Computed values

Compound, Space group, Theory, Result
SrPtZnSi2, I-4m2, r²SCAN, real part of the dielectric function at 633 nm 5.3; imaginary part of the dielectric function at 633 nm 9.5
cubic K2NiBr6, Fm-3m, r²SCAN+U+rVV10, local magnetic moment on Ni 1.05 μB; local magnetic moment on Br -0.12 μB
monoclinic Rb3PrBi2Se6, C2/m, r²SCAN+rVV10, V_zz at the Bi nucleus -2.42 ×10²¹ V/m²; bismuth electric field gradient (EFG) asymmetry parameter 0.01; modulus of the bismuth nuclear quadrupole coupling e²Qq/h 24.7 MHz; highest ν_NQR(Bi) 4.12 MHz
FrGaS2, C2/c, r²SCAN+rVV10 shifted to the HSE06 gap, photon energy at which the direct absorption coefficient reaches 1 μm⁻¹ 4.36 eV; calculated excess of the optical onset over the energy gap 0.21 eV; photon energy at which the direct absorption coefficient reaches 10 μm⁻¹ 4.90 eV; α_direct at λ = 589 nm 0.00 per μm; photovoltaic efficiency limit of a 0.5 μm film from direct optical transitions 0.0 %
rhombohedral Zn2In2S5, R3m, r²SCAN+rVV10, bulk modulus B 63 GPa
LuPdAl, P-62m, r²SCAN, absorption cross section per unit volume of a small sphere in water from 400 to 700 nm 20 μm²/μm³; absorption cross section per unit volume of a small sphere in water from 700 to 1350 nm 6.4 μm²/μm³
C16H6CuN8, P-1, HSE, calculated E_g^dir 0.18 eV; calculated SOC-corrected band gap 0.16 eV; calculated smallest direct gap including spin–orbit coupling (SOC) 0.18 eV
hexagonal Pt6Ge2Si, P-62m, r²SCAN, free-carrier plasma energy without interband screening 4.00 eV; lowest principal unscreened plasma frequency 3.71 eV; lowest plasmon energy 15.67 eV; solar absorptance α_s (opaque) 45 %; visible light transmittance of a 10 nm film 14 %; spectral width of the indefinite-permittivity range 0.11 eV
tetragonal ZrTiFe2, P4/mmm, r²SCAN, average QTAIM atomic volume of Zr 14.5 Å³; average QTAIM atomic volume of Ti 10.7 Å³; average QTAIM atomic volume of Fe 17.8 Å³
Tl2PuTeSe4, P2/m, r²SCAN+rVV10, formation enthalpy -0.72 eV/atom
rhombohedral W2Mo5, R-3m, r²SCAN, average interband contribution to Im(ε) in the 800–2500 nm range 21
Zr2Ni2Ge, P4/mbm, r²SCAN, modulus of the nickel nuclear quadrupole coupling e²Qq/h 16.5 MHz; highest ν_NQR(Ni) 8.69 MHz; V_zz at the Ge nucleus 5.02 ×10²¹ V/m²; germanium electric field gradient (EFG) asymmetry parameter 0.00; modulus of the germanium nuclear quadrupole coupling e²Qq/h 23.8 MHz; highest ν_NQR(Ge) 3.96 MHz